According to PBEsol, Ba on Ga's site in beta-Ga2O3 [C2/m] (tetrahedral Ga site, charge -1) (remark: its small supercell probably lowers the symmetry) has a smallest eigenvalue of the on-site force-constant matrix of Ba of 11.3 eV/Å², an intermediate principal on-site spring constant k_mid of barium of 15.6 eV/Å² and an on-site IFC of Ba (stiffest axis) of 16.9 eV/Å².